Computed values

We ran learned potential, on a structure that it relaxed and DFT didn't on the TiMoC<sub>2</sub>(10-14) surface (space group R-3m) (slab: large) and found that its machine-learning force field (MLFF) adsorption energy ΔE<sub>ads</sub> of N at a geometry relaxed only with the MLFF is 0.01 eV.
We ran learned potential, on a structure that it relaxed and DFT didn't on the L10 MnGa(001) surface (slab: large) and found that its machine-learning force field (MLFF) adsorption energy ΔE<sub>ads</sub> of N at a geometry relaxed only with the MLFF is -1.16 eV, its machine-learning force field (MLFF) adsorption energy ΔE<sub>ads</sub> of O at a geometry relaxed only with the MLFF is -1.09 eV and its E<sub>ads</sub>(N) − E<sub>ads</sub>(O) from an MLIP (MLIP-relaxed structure, no DFT relaxation) is -0.08 eV.
When the (311) surface of TmZrNi8As4 (space group Cmmm) is calculated with learned potential, on a structure that it relaxed and DFT didn't, the machine-learning force field (MLFF) adsorption energy ΔE<sub>ads</sub> of N at a geometry relaxed only with the MLFF is -0.01 eV.